compound	space group	functional	mean electron effective mass [electron masses]
rubidium platinum sulfide (RbPt2S3)	R-3m, rhombohedral	r2SCAN	0.55